Computed values

r2SCAN gives HfPd5Al4 (No. 123) (remark: doubtful) a lattice constant c of 16.00 Å.